DFT results

Q: What does r²SCAN+rVV10 give for Si in an interstitial position (Siᵢ) in ordered Ga₀.₅Al₀.₅Sb (space group P-4m2) (an ordered alloy)?
A: The distance from the Si atom to its nearest neighbour, Ga (charge 0) is 2.34 Å and the distance from the Si atom to its nearest neighbour, Ga (charge -1) is 2.36 Å.